r²SCAN+rVV10 gives one S atom on free-standing monolayer 1H-WS2 with two S vacancies, one in each face and as close as they can be (in its as-landed position) a calculated gap between the filled and empty levels at Γ (in a periodic sheet of 79 atoms) of 1.48 eV. r2SCAN meta-GGA gives an O atom (bonded to 2 In and 2 Ga; 2.80 Å from the defect) at an O vacancy holding one H (charge +1; as H on metal; the missing O was bonded to 2 In and 1 Ga; nearest metals Ga at 1.7 Å, In at 2.1 Å, In at 2.3 Å, Ga at 3.4 Å and Ga at 3.5 Å) in amorphous In-Ga-O with In:Ga = 1:2 (remark: not checked against measurements; a learned potential made the glass; without the cell's charged background, about 0.2 eV higher per unit of positive charge; with the core hole its sign may differ) an initial-state O 1s binding-energy shift (relative to its element's mean in the defect-free film) of 0.53 eV and an initial-state O 1s binding-energy shift (relative to the same atom without the defect) of 0.38 eV.